Simulation summary

At the LDA level, H3CdSI3 (space group P1) (remark: doubtful: it includes the strain energy of another functional's geometry) shows an E_f of -0.50 eV per atom. At the GGA-PBEsol level, a (1 0 0) slab of ZrPt2Si2 (space group P4/nmm) (7.8 Å slab) shows a WF of 4.57 eV.